Calculated properties

Calculations on an O atom (bonded to 1 In, 1 Ga and 2 Zn; to 1 In, 1 Ga and 1 Zn without the defect; 3.10 Å from the defect) at interstitial H (charge -1; as H on metal; nearest metals Zn at 1.7 Å, Zn at 1.8 Å, Ga at 3.3 Å, In at 3.5 Å and In at 3.6 Å) in a-InGaZnO$_4$ at a low density of 5.24 g/cm³ with HSE06 on r2SCAN geometries (remark: such values missed their lab check; a learned potential made the glass; usually not the lowest form at this charge; includes a lasting rearrangement of the glass) yield a ¹⁷O NMR quadrupolar coupling parameter C_Q of -3.12 MHz.